Computed values

YMoN3 [No. 26] / r²SCAN+SOC / theoretical direct band gap 1.856 eV
Sn5SSe2Te2 [No. 107] / HSE06 / theoretical direct band gap 0.402 eV
K2Ag2ThS4 [No. 12] / rev-vdW-DF2 / theoretical direct band gap 1.482 eV
LaRhF6 [No. 148] / HSE06 / theoretical direct band gap 4.505 eV
Sr2OPo [No. 129] / r²SCAN+D3(BJ) / theoretical direct band gap 2.256 eV
SrCaO2 [No. 123] / HSE06 / theoretical direct band gap 4.935 eV
KNbO3 [Amm2], -1.6% biaxial strain in the (010) plane / HSE06 / theoretical direct band gap 4.449 eV
selenium dioxide (SeO2) [No. 26], uniaxially strained by +2% along [010] / TASK / theoretical direct band gap 4.993 eV